Relaxed structures from a DFT study of the reaction O-Sn(OMe)3* + H2O → O-Sn(OH)(OMe)2* + MeOH (co-reactant's ligand exchange; following O-H* + Sn(OMe)4 → O-Sn(OMe)3* + MeOH; the grafted Sn is bonded to two O and one OH of the surface) on hydroxylated β-Ga2O3(010), with 5.8 terminal OH and 5.8 bridging OH per nm²

They can include metastable forms and reference structures, such as a clean host or a free molecule. Learned potentials proposed many of the starting structures, and made any amorphous part.

A slab (C3Ga48H40O91Sn), relaxed in r2SCAN+rVV10 with the first 64 atoms held:
183
Lattice="11.595 0 0 -2.9132 11.8541 0 0 0 27.5" pbc="T T F"
H 0.086 2.013 6
H 5.876 2.017 6.003
H 3.481 5.823 6.08
H 9.279 5.826 6.08
H 0.776 6.104 6.14
H 6.575 6.106 6.142
H 3.143 9.469 6.338
H 8.938 9.467 6.337
O 2.661 6.245 6.365
O 8.458 6.245 6.366
O -0.102 5.953 6.536
O 5.697 5.956 6.537
O 2.764 10.25 6.752
O 8.56 10.249 6.751
O -0.211 1.915 6.909
O 5.583 1.913 6.912
H -0.789 7.461 7.334
H 5.008 7.463 7.335
H 4.661 0.448 7.402
H 10.461 0.448 7.402
H -1.98 11.414 7.382
H 3.818 11.414 7.382
H 4.384 3.201 7.571
H 10.173 3.206 7.567
Ga 0.117 4.928 8.009
Ga 5.914 4.929 8.009
Ga 2.827 6.977 7.999
Ga 8.624 6.977 8
O 1.466 0.061 8.066
O 7.263 0.061 8.067
O -1.32 7.886 8.054
O 4.477 7.888 8.054
O 1.3 11.826 8.139
O 7.098 11.827 8.137
O 1.547 3.789 8.156
O 7.344 3.789 8.156
O 4.306 3.982 8.152
O 10.102 3.982 8.155
O 1.374 8.075 8.207
O 7.172 8.075 8.207
Ga 1.709 9.922 8.244
Ga 7.506 9.922 8.243
Ga 1.116 1.959 8.26
Ga 6.912 1.959 8.261
Ga 2.921 4.041 9.534
Ga 8.717 4.042 9.535
Ga 4.236 1.048 9.645
Ga 10.034 1.049 9.644
O 2.686 2.036 9.598
O 8.483 2.036 9.598
O 0.06 5.902 9.586
O 5.857 5.903 9.587
O 2.857 5.961 9.554
O 8.654 5.961 9.555
Ga -0.029 7.827 9.558
Ga 5.768 7.827 9.558
O 0.17 9.835 9.603
O 5.967 9.835 9.604
Ga -1.381 10.825 9.586
Ga 4.416 10.825 9.586
O 2.834 9.941 9.747
O 8.632 9.941 9.747
O 0.026 1.931 9.768
O 5.823 1.93 9.769
O -1.287 7.877 11.04
O 4.508 7.878 11.043
O 1.539 3.853 11.134
O 7.341 3.852 11.141
O 4.145 3.983 11.055
O 9.939 3.984 11.074
Ga -0.04 4.844 11.082
Ga 5.76 4.84 11.08
Ga 2.901 7 11.07
Ga 8.699 6.999 11.071
O 1.331 8.009 11.141
O 7.13 8.007 11.133
O 4.397 11.827 11.141
O 4.275 0.046 11.182
O 10.07 0.049 11.186
Ga 1.323 1.878 11.223
Ga 7.129 1.885 11.21
Ga 1.541 9.991 11.209
Ga 7.349 9.988 11.203
O -1.405 11.82 11.156
Ga 2.979 4.049 12.58
Ga 8.783 4.055 12.614
O 0.031 5.888 12.6
O 5.839 5.884 12.596
O 2.814 5.965 12.589
O 8.615 5.977 12.6
Ga -0.115 7.816 12.563
Ga 5.679 7.8 12.566
O 0.099 9.816 12.637
O 5.898 9.798 12.63
Ga 4.338 1.069 12.715
Ga 10.154 1.07 12.723
O 5.95 1.936 12.724
O 2.766 2.062 12.655
O 8.568 2.055 12.678
O 2.709 9.941 12.738
O 8.513 9.936 12.728
Ga -1.474 10.82 12.714
Ga 4.325 10.792 12.663
O 0.167 1.938 12.75
O 4.278 3.989 14.022
O -1.385 7.901 14.008
O 4.378 7.883 14.01
O 10.01 4.018 14.108
Ga 0.032 4.861 14.123
Ga 5.87 4.863 14.125
Ga 2.805 6.967 14.126
Ga 8.62 7.026 14.109
O 7.025 7.95 14.138
O 4.284 0.044 14.239
O 10.08 0.024 14.241
Ga 7.184 1.893 14.203
O 1.622 3.911 14.183
O 7.432 3.885 14.182
O 1.264 7.975 14.158
Ga 7.241 9.947 14.199
Ga 1.446 9.975 14.222
O 4.398 11.818 14.196
Ga 1.437 1.915 14.269
O -1.445 11.837 14.271
Ga 5.485 7.838 15.527
Ga -0.263 7.869 15.521
O 2.842 2.154 15.618
Ga 3.205 4.008 15.568
O 2.842 5.915 15.647
O 0.107 5.974 15.606
O 5.87 5.953 15.624
O 0.068 9.723 15.575
O 5.852 9.696 15.594
O 5.984 1.859 15.743
O 0.056 2.033 15.657
O 8.596 2.068 15.718
Ga 8.89 4.12 15.68
O 8.723 6.053 15.67
O 8.567 9.817 15.663
Ga 4.405 10.792 15.713
Ga 10.134 1.007 15.792
Ga 4.303 1.06 15.789
O 2.75 9.96 15.791
Ga -1.401 10.79 15.802
H -0.157 2.869 16.152
H 9.255 6.57 16.346
H -0.307 5.504 16.366
H 5.403 5.46 16.351
H 3.352 6.389 16.359
H 8.023 10.127 16.415
H 2.207 10.417 16.487
O 10.397 4.031 16.849
O 7.474 4.024 17.048
O 4.28 4.278 17.036
O 4.428 7.576 17.023
O -1.263 7.589 17.059
O 1.33 11.791 17.231
O 7.27 11.77 17.247
H 3.959 8.357 17.329
O 4.642 11.748 17.305
Sn 7.226 2.006 17.374
H 4.591 3.492 17.508
H -1.566 8.386 17.504
O -1.597 11.465 17.459
H 5.595 11.622 17.563
H 10.138 3.725 17.728
H 8.141 11.852 17.68
H 7.577 5.952 17.757
H -0.72 11.731 17.77
H 4.653 0.447 17.953
C 7.348 4.955 18.129
O 5.561 2.03 18.5
H 6.317 4.951 18.488
O 8.655 2.207 18.749
H 8.032 4.695 18.94
H 8.167 0.463 19.819
H 9.872 0.93 19.818
C 8.85 1.321 19.834
C 5.591 2.299 19.898
H 4.667 2.813 20.173
H 6.436 2.934 20.176
H 5.66 1.369 20.472
H 8.695 1.852 20.78

A slab (C3Ga48H40O91Sn), relaxed in r2SCAN+rVV10 with the first 64 atoms held:
183
Lattice="11.595 0 0 -2.9132 11.8541 0 0 0 27.5" pbc="T T F"
H 0.086 2.013 6
H 5.876 2.017 6.003
H 3.481 5.823 6.08
H 9.279 5.826 6.08
H 0.776 6.104 6.14
H 6.575 6.106 6.142
H 3.143 9.469 6.338
H 8.938 9.467 6.337
O 2.661 6.245 6.365
O 8.458 6.245 6.366
O -0.102 5.953 6.536
O 5.697 5.956 6.537
O 2.764 10.25 6.752
O 8.56 10.249 6.751
O -0.211 1.915 6.909
O 5.583 1.913 6.912
H -0.789 7.461 7.334
H 5.008 7.463 7.335
H 4.661 0.448 7.402
H 10.461 0.448 7.402
H -1.98 11.414 7.382
H 3.818 11.414 7.382
H 4.384 3.201 7.571
H 10.173 3.206 7.567
Ga 0.117 4.928 8.009
Ga 5.914 4.929 8.009
Ga 2.827 6.977 7.999
Ga 8.624 6.977 8
O 1.466 0.061 8.066
O 7.263 0.061 8.067
O -1.32 7.886 8.054
O 4.477 7.888 8.054
O 1.3 11.826 8.139
O 7.098 11.827 8.137
O 1.547 3.789 8.156
O 7.344 3.789 8.156
O 4.306 3.982 8.152
O 10.102 3.982 8.155
O 1.374 8.075 8.207
O 7.172 8.075 8.207
Ga 1.709 9.922 8.244
Ga 7.506 9.922 8.243
Ga 1.116 1.959 8.26
Ga 6.912 1.959 8.261
Ga 2.921 4.041 9.534
Ga 8.717 4.042 9.535
Ga 4.236 1.048 9.645
Ga 10.034 1.049 9.644
O 2.686 2.036 9.598
O 8.483 2.036 9.598
O 0.06 5.902 9.586
O 5.857 5.903 9.587
O 2.857 5.961 9.554
O 8.654 5.961 9.555
Ga -0.029 7.827 9.558
Ga 5.768 7.827 9.558
O 0.17 9.835 9.603
O 5.967 9.835 9.604
Ga -1.381 10.825 9.586
Ga 4.416 10.825 9.586
O 2.834 9.941 9.747
O 8.632 9.941 9.747
O 0.026 1.931 9.768
O 5.823 1.93 9.769
O -1.286 7.877 11.041
O 4.508 7.876 11.043
O 1.54 3.855 11.137
O 7.343 3.852 11.138
O 4.146 3.986 11.056
O 9.941 3.984 11.071
Ga -0.04 4.846 11.083
Ga 5.763 4.843 11.082
Ga 2.901 6.998 11.072
Ga 8.701 6.999 11.07
O 1.331 8.008 11.142
O 7.13 8.005 11.135
O -1.407 11.826 11.149
O 4.398 11.825 11.141
O 4.271 0.047 11.182
O 10.074 0.048 11.187
Ga 1.321 1.884 11.223
Ga 7.129 1.883 11.207
Ga 1.543 9.991 11.21
Ga 7.347 9.986 11.205
Ga 2.986 4.052 12.582
Ga 8.784 4.052 12.609
O 0.034 5.888 12.604
O 5.838 5.883 12.602
O 2.811 5.965 12.595
O 8.615 5.973 12.597
Ga -0.114 7.818 12.566
Ga 5.679 7.8 12.567
O 0.099 9.816 12.64
O 5.901 9.795 12.63
Ga 4.338 1.068 12.718
Ga 10.154 1.067 12.723
O 5.95 1.937 12.717
O 2.766 2.068 12.659
O 8.569 2.052 12.671
O 2.708 9.942 12.738
O 8.514 9.934 12.731
Ga -1.474 10.816 12.695
Ga 4.327 10.787 12.662
O 0.16 1.949 12.75
O 4.276 3.98 14.031
O -1.393 7.901 14.006
O 4.376 7.886 14.006
O 10.017 4.007 14.1
Ga 0.032 4.862 14.127
Ga 5.868 4.862 14.135
Ga 2.802 6.975 14.13
Ga 8.618 7.014 14.11
O 7.032 7.955 14.147
O 1.469 0.001 14.233
O 10.094 0.019 14.243
O 4.282 0.052 14.242
Ga 7.185 1.889 14.195
O 1.618 3.902 14.201
O 7.433 3.886 14.172
O 1.256 7.98 14.163
Ga 7.251 9.941 14.209
Ga 1.45 9.982 14.233
O 4.404 11.816 14.192
Ga 1.435 1.925 14.258
Ga 5.477 7.843 15.528
Ga -0.279 7.869 15.523
Ga 3.213 4.006 15.584
O 2.834 5.913 15.643
O 0.103 5.977 15.61
O 5.857 5.959 15.626
O 0.048 9.721 15.589
O 5.854 9.702 15.591
O 5.991 1.87 15.727
O 0.071 2.001 15.71
O 2.834 2.142 15.661
O 8.595 2.06 15.698
Ga 8.886 4.109 15.666
O 8.718 6.038 15.665
O 8.585 9.851 15.709
Ga 4.395 10.788 15.71
Ga 10.117 0.999 15.793
Ga 4.325 1.066 15.813
O 2.746 9.954 15.78
Ga -1.393 10.827 15.764
H -0.193 2.865 16.148
H 9.247 6.553 16.348
H -0.306 5.504 16.37
H 5.387 5.457 16.354
H 3.342 6.387 16.358
H 8.029 10.248 16.421
H 2.202 10.464 16.462
O 10.405 4.003 16.828
O 7.48 4.028 17.03
O 4.296 4.313 17.03
O 4.404 7.598 17.012
H 1.556 0.84 17.126
O -1.289 7.573 17.055
O 1.495 11.744 17.197
O 7.258 11.687 17.211
H 3.915 8.378 17.289
O -1.363 11.748 17.331
O 4.612 11.753 17.303
Sn 7.214 2.014 17.376
H -1.69 8.356 17.439
H 0.6 11.584 17.541
H 4.608 3.575 17.579
H 5.566 11.634 17.556
H 10.136 3.637 17.683
H 10.906 0.069 17.795
H 7.17 5.921 17.777
C 7.473 4.938 18.136
O 8.823 2.137 18.574
O 5.646 2.299 18.551
H 8.464 5.005 18.592
H 6.754 4.589 18.877
H 5.639 0.444 19.523
C 5.312 1.478 19.66
H 8.59 0.449 19.796
H 4.225 1.468 19.768
C 8.879 1.507 19.837
H 9.908 1.555 20.207
H 5.75 1.878 20.581
H 8.234 2.006 20.571

A slab (C3Ga48H40O91Sn), relaxed in r2SCAN+rVV10 with the first 64 atoms held:
183
Lattice="11.595 0 0 -2.9132 11.8541 0 0 0 27.5" pbc="T T F"
H 0.086 2.013 6
H 5.876 2.017 6.003
H 3.481 5.823 6.08
H 9.279 5.826 6.08
H 0.776 6.104 6.14
H 6.575 6.106 6.142
H 3.143 9.469 6.338
H 8.938 9.467 6.337
O 2.661 6.245 6.365
O 8.458 6.245 6.366
O -0.102 5.953 6.536
O 5.697 5.956 6.537
O 2.764 10.25 6.752
O 8.56 10.249 6.751
O -0.211 1.915 6.909
O 5.583 1.913 6.912
H -0.789 7.461 7.334
H 5.008 7.463 7.335
H 4.661 0.448 7.402
H 10.461 0.448 7.402
H -1.98 11.414 7.382
H 3.818 11.414 7.382
H 4.384 3.201 7.571
H 10.173 3.206 7.567
Ga 0.117 4.928 8.009
Ga 5.914 4.929 8.009
Ga 2.827 6.977 7.999
Ga 8.624 6.977 8
O 1.466 0.061 8.066
O 7.263 0.061 8.067
O -1.32 7.886 8.054
O 4.477 7.888 8.054
O 1.3 11.826 8.139
O 7.098 11.827 8.137
O 1.547 3.789 8.156
O 7.344 3.789 8.156
O 4.306 3.982 8.152
O 10.102 3.982 8.155
O 1.374 8.075 8.207
O 7.172 8.075 8.207
Ga 1.709 9.922 8.244
Ga 7.506 9.922 8.243
Ga 1.116 1.959 8.26
Ga 6.912 1.959 8.261
Ga 2.921 4.041 9.534
Ga 8.717 4.042 9.535
Ga 4.236 1.048 9.645
Ga 10.034 1.049 9.644
O 2.686 2.036 9.598
O 8.483 2.036 9.598
O 0.06 5.902 9.586
O 5.857 5.903 9.587
O 2.857 5.961 9.554
O 8.654 5.961 9.555
Ga -0.029 7.827 9.558
Ga 5.768 7.827 9.558
O 0.17 9.835 9.603
O 5.967 9.835 9.604
Ga -1.381 10.825 9.586
Ga 4.416 10.825 9.586
O 2.834 9.941 9.747
O 8.632 9.941 9.747
O 0.026 1.931 9.768
O 5.823 1.93 9.769
O -1.288 7.876 11.041
O 4.509 7.879 11.042
O 1.539 3.853 11.134
O 7.343 3.854 11.14
O 4.146 3.984 11.055
O 9.939 3.982 11.073
Ga -0.039 4.843 11.08
Ga 5.76 4.843 11.083
Ga 2.901 7.001 11.07
Ga 8.7 6.997 11.073
O 1.329 8.007 11.137
O 7.131 8.008 11.138
O 4.399 11.829 11.137
O 4.275 0.046 11.18
O 10.071 0.048 11.188
Ga 1.324 1.88 11.223
Ga 7.13 1.886 11.206
Ga 1.538 9.99 11.206
Ga 7.352 9.988 11.206
O -1.408 11.82 11.156
Ga 2.982 4.052 12.582
Ga 8.784 4.055 12.613
O 0.03 5.883 12.599
O 5.843 5.888 12.6
O 2.815 5.966 12.589
O 8.612 5.975 12.603
Ga -0.115 7.812 12.565
Ga 5.677 7.802 12.567
O 0.096 9.814 12.633
O 5.898 9.797 12.634
Ga 4.34 1.069 12.714
Ga 10.156 1.071 12.724
O 5.95 1.941 12.716
O 2.768 2.064 12.655
O 8.569 2.054 12.678
O 2.709 9.936 12.73
O 8.51 9.941 12.739
Ga -1.474 10.819 12.712
Ga 4.322 10.79 12.655
O 0.168 1.937 12.752
O 4.281 3.992 14.023
O -1.391 7.897 14.007
O 4.378 7.889 14.01
O 10.011 4.009 14.107
Ga 0.034 4.854 14.121
Ga 5.871 4.87 14.133
Ga 2.804 6.971 14.126
Ga 8.618 7.019 14.116
O 1.258 7.969 14.147
O 4.288 0.048 14.232
O 10.085 0.022 14.247
Ga 7.179 1.894 14.196
O 1.624 3.906 14.184
O 7.432 3.889 14.181
O 7.029 7.957 14.153
Ga 7.234 9.948 14.208
Ga 1.444 9.977 14.217
O 4.399 11.817 14.185
Ga 1.449 1.917 14.266
O -1.444 11.84 14.267
Ga 5.478 7.842 15.532
Ga -0.265 7.863 15.518
O 2.849 2.156 15.63
Ga 3.222 4.008 15.578
O 2.838 5.913 15.643
O 0.104 5.97 15.601
O 5.865 5.959 15.632
O 0.06 9.712 15.561
O 5.853 9.708 15.609
O 5.979 1.87 15.725
O 0.072 2.007 15.666
O 8.586 2.067 15.717
Ga 8.885 4.109 15.676
O 8.716 6.044 15.677
O 8.562 9.865 15.687
Ga 4.375 10.775 15.69
Ga 10.123 1.007 15.784
Ga 4.308 1.059 15.805
O 2.734 9.935 15.767
Ga -1.385 10.801 15.796
H -0.144 2.85 16.146
H -0.305 5.501 16.363
H 5.39 5.454 16.356
H 3.344 6.386 16.358
H 9.233 6.558 16.362
H 2.19 10.443 16.449
H 8.048 10.063 16.487
O 10.406 4.013 16.836
O 4.307 4.316 17.026
O 4.411 7.598 17.02
O 7.488 4.013 17.06
O -1.257 7.591 17.062
O 1.487 11.745 17.189
O 10.182 0.055 17.343
H 3.922 8.379 17.296
O 4.56 11.729 17.291
Sn 7.198 1.993 17.37
H -1.503 8.387 17.542
O -1.265 11.434 17.475
H 5.513 11.596 17.524
H 4.613 3.576 17.576
H 0.6 11.613 17.568
H 0.861 0.077 17.722
H 10.152 3.694 17.711
H 7.263 5.933 17.766
H 9.959 0.709 18.041
C 7.455 4.934 18.155
O 8.796 1.99 18.64
O 5.679 2.317 18.595
H 8.408 4.935 18.694
H 6.649 4.652 18.832
H 5.643 0.427 19.504
H 4.172 1.386 19.629
C 5.263 1.443 19.635
C 8.571 2.038 20.042
H 7.857 2.822 20.312
H 8.189 1.084 20.425
H 9.52 2.252 20.541
H 5.592 1.831 20.605

A slab (C3Ga48H40O91Sn), relaxed in r2SCAN+rVV10 with the first 64 atoms held:
183
Lattice="11.595 0 0 -2.9132 11.8541 0 0 0 27.5" pbc="T T F"
H 0.086 2.013 6
H 5.876 2.017 6.003
H 3.481 5.823 6.08
H 9.279 5.826 6.08
H 0.776 6.104 6.14
H 6.575 6.106 6.142
H 3.143 9.469 6.338
H 8.938 9.467 6.337
O 2.661 6.245 6.366
O 8.458 6.245 6.366
O -0.102 5.953 6.536
O 5.697 5.956 6.538
O 2.764 10.25 6.752
O 8.56 10.249 6.75
O -0.211 1.915 6.909
O 5.583 1.913 6.912
H -0.789 7.461 7.334
H 5.008 7.463 7.335
H 4.661 0.448 7.402
H 10.461 0.448 7.402
H -1.98 11.414 7.382
H 3.818 11.414 7.382
H 4.384 3.201 7.571
H 10.173 3.206 7.567
Ga 0.117 4.928 8.009
Ga 5.914 4.929 8.009
Ga 2.827 6.977 7.999
Ga 8.624 6.977 8
O 1.466 0.061 8.066
O 7.262 0.062 8.067
O -1.32 7.886 8.054
O 4.476 7.888 8.054
O 1.3 11.826 8.138
O 7.098 11.827 8.137
O 1.547 3.789 8.156
O 7.344 3.789 8.156
O 4.306 3.982 8.152
O 10.102 3.982 8.155
O 1.374 8.075 8.206
O 7.172 8.075 8.206
Ga 1.709 9.922 8.244
Ga 7.506 9.922 8.244
Ga 1.116 1.959 8.26
Ga 6.912 1.959 8.261
Ga 2.921 4.041 9.534
Ga 8.717 4.042 9.535
Ga 4.236 1.048 9.644
Ga 10.034 1.049 9.644
O 2.686 2.036 9.598
O 8.483 2.036 9.598
O 0.06 5.902 9.586
O 5.857 5.903 9.587
O 2.857 5.961 9.554
O 8.654 5.961 9.554
Ga -0.03 7.827 9.558
Ga 5.768 7.827 9.558
O 0.17 9.834 9.603
O 5.967 9.835 9.604
Ga -1.381 10.825 9.586
Ga 4.416 10.825 9.586
O 2.834 9.941 9.747
O 8.632 9.941 9.747
O 0.026 1.931 9.768
O 5.823 1.93 9.769
O -1.289 7.875 11.04
O 4.51 7.877 11.045
O 1.541 3.854 11.133
O 7.342 3.853 11.142
O 4.146 3.987 11.056
O 9.937 3.98 11.073
Ga -0.041 4.839 11.078
Ga 5.761 4.845 11.084
Ga 2.901 7.001 11.071
Ga 8.698 6.997 11.073
O 1.327 8.006 11.133
O 7.13 8.009 11.141
O 4.399 11.826 11.144
O 4.272 0.046 11.179
O 10.071 0.049 11.187
Ga 1.325 1.88 11.223
Ga 7.131 1.883 11.207
Ga 1.539 9.989 11.198
Ga 7.35 9.989 11.211
O -1.407 11.821 11.154
Ga 2.981 4.055 12.582
Ga 8.782 4.053 12.614
O 0.022 5.877 12.598
O 5.848 5.888 12.602
O 2.815 5.97 12.592
O 8.614 5.976 12.605
Ga -0.116 7.805 12.561
Ga 5.677 7.804 12.572
O 0.095 9.815 12.627
O 5.897 9.799 12.639
Ga 4.339 1.068 12.712
Ga 10.157 1.073 12.723
O 0.169 1.94 12.747
O 5.949 1.938 12.715
O 2.768 2.064 12.655
O 8.565 2.051 12.68
O 2.712 9.934 12.716
O 8.51 9.939 12.741
Ga -1.478 10.82 12.71
Ga 4.324 10.794 12.671
O 4.276 3.996 14.022
O -1.395 7.905 14.005
O 4.389 7.883 14.021
O 10.011 4.002 14.108
Ga 0.032 4.851 14.121
Ga 5.872 4.862 14.133
Ga 2.808 6.982 14.127
Ga 8.616 7.02 14.117
O 1.245 7.957 14.125
O 4.297 0.043 14.235
O 10.081 0.026 14.238
Ga 7.173 1.892 14.198
O 1.626 3.91 14.187
O 7.44 3.886 14.184
O 7.034 7.968 14.166
Ga 1.436 9.968 14.182
Ga 7.243 9.957 14.222
O 4.383 11.814 14.215
Ga 1.443 1.917 14.266
O -1.433 11.839 14.263
Ga 5.497 7.844 15.54
Ga -0.267 7.862 15.511
O 0.059 2.011 15.64
O 2.844 2.157 15.631
Ga 3.216 4.015 15.576
O 2.835 5.929 15.647
O 0.103 5.971 15.6
O 5.868 5.951 15.625
O 0.077 9.712 15.565
O 5.847 9.719 15.618
O 5.947 1.954 15.705
O 8.567 2.027 15.735
Ga 8.888 4.11 15.676
O 8.723 6.043 15.675
O 2.758 9.834 15.689
O 8.562 9.884 15.713
Ga 4.378 10.774 15.727
Ga 10.123 0.987 15.798
Ga 4.312 1.079 15.785
Ga -1.377 10.8 15.797
H -0.149 2.849 16.132
H -0.303 5.503 16.364
H 5.387 5.457 16.353
H 3.336 6.383 16.372
H 9.245 6.561 16.357
H 2.174 10.215 16.383
H 8.035 10.198 16.478
O 10.408 4.005 16.831
O 4.283 4.336 17.032
O 7.512 4.02 17.072
O -1.263 7.589 17.054
O 4.49 7.576 17.061
O 1.516 11.77 17.197
O 4.116 11.725 17.332
O 7.373 11.808 17.268
Sn 7.179 2.011 17.36
H -1.569 8.386 17.496
H 4.148 8.368 17.481
O -1.201 11.478 17.455
H 3.139 11.629 17.52
H 4.607 3.598 17.575
H 0.636 11.65 17.605
H 0.907 0.088 17.72
H 10.167 3.668 17.703
H 7.267 5.939 17.774
H 9.779 0.39 17.977
C 7.484 4.945 18.164
O 8.768 1.868 18.595
O 5.646 2.379 18.569
H 8.446 4.963 18.685
H 6.693 4.652 18.854
H 4.115 1.533 19.64
H 5.605 0.588 19.665
C 5.206 1.607 19.671
C 8.568 1.793 19.998
H 8.092 0.851 20.293
H 7.951 2.62 20.368
H 9.543 1.85 20.488
H 5.5 2.085 20.611

A slab (C3Ga48H42O92Sn), relaxed in r2SCAN+rVV10 with the first 64 atoms held:
186
Lattice="11.595 0 0 -2.9132 11.8541 0 0 0 27.5" pbc="T T F"
H 0.086 2.013 6
H 5.876 2.017 6.003
H 3.481 5.823 6.08
H 9.279 5.826 6.08
H 0.776 6.104 6.14
H 6.575 6.106 6.142
H 3.143 9.469 6.338
H 8.938 9.467 6.337
O 2.661 6.245 6.365
O 8.458 6.245 6.366
O -0.102 5.953 6.536
O 5.697 5.956 6.537
O 2.764 10.25 6.752
O 8.56 10.249 6.751
O -0.211 1.915 6.909
O 5.583 1.913 6.912
H -0.789 7.461 7.334
H 5.008 7.463 7.335
H 4.661 0.448 7.402
H 10.461 0.448 7.402
H -1.98 11.414 7.382
H 3.818 11.414 7.382
H 4.384 3.201 7.571
H 10.173 3.206 7.567
Ga 0.117 4.928 8.009
Ga 5.914 4.929 8.009
Ga 2.827 6.977 7.999
Ga 8.624 6.977 8
O 1.466 0.061 8.066
O 7.263 0.061 8.067
O -1.32 7.886 8.054
O 4.477 7.888 8.054
O 1.3 11.826 8.139
O 7.098 11.827 8.137
O 1.547 3.789 8.156
O 7.344 3.789 8.156
O 4.306 3.982 8.152
O 10.102 3.982 8.155
O 1.374 8.075 8.207
O 7.172 8.075 8.207
Ga 1.709 9.922 8.244
Ga 7.506 9.922 8.243
Ga 1.116 1.959 8.26
Ga 6.912 1.959 8.261
Ga 2.921 4.041 9.534
Ga 8.717 4.042 9.535
Ga 4.236 1.048 9.645
Ga 10.034 1.049 9.644
O 2.686 2.036 9.598
O 8.483 2.036 9.598
O 0.06 5.902 9.586
O 5.857 5.903 9.587
O 2.857 5.961 9.554
O 8.654 5.961 9.555
Ga -0.029 7.827 9.558
Ga 5.768 7.827 9.558
O 0.17 9.835 9.603
O 5.967 9.835 9.604
Ga -1.381 10.825 9.586
Ga 4.416 10.825 9.586
O 2.834 9.941 9.747
O 8.632 9.941 9.747
O 0.026 1.931 9.768
O 5.823 1.93 9.769
O -1.289 7.877 11.041
O 4.51 7.877 11.043
O 7.341 3.848 11.143
O 1.538 3.854 11.134
O 4.144 3.983 11.055
O 9.938 3.982 11.074
Ga -0.041 4.843 11.081
Ga 5.76 4.837 11.078
Ga 2.902 7.002 11.07
Ga 8.7 6.996 11.073
O 1.329 8.01 11.138
O 7.132 8.006 11.133
O 4.399 11.828 11.141
O 10.07 0.048 11.186
O 4.273 0.051 11.187
Ga 1.324 1.879 11.222
Ga 7.127 1.883 11.213
Ga 1.54 9.994 11.204
Ga 7.349 9.988 11.203
O -1.406 11.821 11.154
Ga 2.978 4.055 12.579
Ga 8.782 4.051 12.616
O 0.025 5.888 12.599
O 5.849 5.879 12.593
O 2.811 5.97 12.591
O 8.618 5.974 12.605
Ga -0.113 7.815 12.561
Ga 5.686 7.794 12.565
O 0.099 9.817 12.637
O 5.9 9.795 12.63
Ga 4.335 1.069 12.727
Ga 10.154 1.068 12.723
O 0.165 1.94 12.748
O 5.949 1.933 12.732
O 2.765 2.064 12.654
O 8.567 2.053 12.682
O 2.708 9.942 12.722
O 8.516 9.934 12.725
Ga -1.474 10.82 12.709
Ga 4.326 10.788 12.66
O 4.278 3.995 14.02
O -1.388 7.907 14.009
O 4.395 7.864 14.006
O 10.008 4.019 14.111
Ga 0.03 4.864 14.123
Ga 5.87 4.868 14.127
Ga 2.809 6.978 14.127
Ga 8.622 7.023 14.113
O 7.032 7.948 14.136
O 1.254 7.967 14.149
O 10.085 0.018 14.239
Ga 7.179 1.886 14.212
O 1.619 3.918 14.18
O 7.428 3.88 14.192
Ga 7.249 9.941 14.198
Ga 1.453 9.979 14.214
O 4.4 11.814 14.196
O 4.287 0.044 14.258
Ga 1.435 1.92 14.264
O -1.444 11.839 14.264
Ga 5.483 7.848 15.535
Ga -0.258 7.874 15.509
O 2.841 2.158 15.599
Ga 3.204 4.01 15.565
O 2.839 5.922 15.649
O 0.101 5.977 15.609
O 5.874 5.959 15.623
O 0.082 9.736 15.581
O 5.879 9.697 15.602
O 2.829 9.863 15.631
O 0.053 2.03 15.653
O 8.595 2.059 15.721
Ga 8.889 4.111 15.682
O 8.731 6.054 15.681
O 8.581 9.805 15.666
Ga 4.417 10.782 15.706
Ga 4.289 1.044 15.814
Ga 10.134 0.998 15.792
O 5.98 1.83 15.766
Ga -1.4 10.795 15.793
H -0.159 2.865 16.149
H -0.31 5.5 16.367
H 5.408 5.471 16.353
H 3.342 6.389 16.368
H 9.275 6.549 16.353
H 8.029 10.126 16.408
H 2.432 9.634 16.521
O 10.397 4.029 16.85
O 4.276 4.283 17.034
O 4.446 7.567 17.038
O 7.48 4.013 17.052
O -1.196 7.63 17.096
O 7.276 11.76 17.244
O 4.626 11.73 17.306
O 4.108 0.157 17.406
Sn 7.231 1.994 17.384
H -1.607 8.431 17.438
H 4.593 3.503 17.511
H 4.082 8.32 17.512
O -1.605 11.462 17.453
H 5.572 11.594 17.577
H 10.145 3.715 17.729
H 7.492 5.95 17.743
H -0.757 11.844 17.732
H 8.16 11.837 17.657
H 1.536 10.44 17.909
H 4.541 0.76 18.049
O 1.898 9.524 18.045
C 7.363 4.943 18.134
H 1.126 8.955 18.14
O 5.589 2.094 18.547
H 6.362 4.867 18.563
O 8.663 2.185 18.754
H 8.113 4.739 18.901
H 9.735 0.678 19.684
C 8.838 1.287 19.833
C 5.635 2.405 19.937
H 7.989 0.605 19.965
H 6.575 2.887 20.217
H 4.812 3.086 20.17
H 5.522 1.496 20.535
H 8.952 1.858 20.761
